Calculated properties

| crystal | space group | functional | remark | magnetic moment [μB/atom] |
|---|---|---|---|---|
| barium vanadium oxide (BaV4O9) | P2/c | r2SCANh | the magnetic order is undecided | 0.0 |
| Mn2Sn3O8 | P63mc | r2SCAN+U | - | 0.0 |